Computed values

At the a mean-field microkinetic model on RPBE//rev-vdW-DF2 (worse than guessing on published processes) level, Mo thermal ALD on Mo(110) with Mo(CH₂CHCHCH₂)₃ as the precursor and N₂O as the co-reactant (doses: 10 Pa for 2 s then 100 Pa for 10 s, with 5 s purges) (remark: this model missed its lab check; depends on steps whose barriers are unknown; the precursor already loosens a ligand as it lands; the model has no sink for the precursor's carbon, so any that stays limits growth; saturation is unsure, as dense layers rebuild the surface; self-limited growth) shows a net Mo growth per cycle (400 °C) of 1.3 atoms/nm².

At the a mean-field microkinetic model on optB88-vdW//rev-vdW-DF2 (worse than guessing on published processes) level, thermally activated (plasma-free) ALD of Mo₃Si on Mo₃Si(110) with Si termination, exposures in the order Mo(PF₃)₆, SiCl₄, H₂ (doses: 10 Pa for 2 s then 100 Pa for 10 s then 100 Pa for 10 s, with 5 s purges) (remark: this model missed its lab check; no growth of Mo3Si; that may be false, as this functional puts deposition too far uphill; not yet steady) shows a net Mo growth per cycle (100 °C) of 0.00 atoms/nm² and a net Si growth per cycle (100 °C) of 0.045 atoms/nm².